Simulation summary

Q: What does HSE give for rhombohedral RbCuF6 in R-3, no. 148 (remark: doubtful: two programs disagree under PBEsol)?
A: The unit-cell parameter a is 7.702 Å and the average nearest-neighbor distance at the 12-coordinate Rb site is 3.077 Å.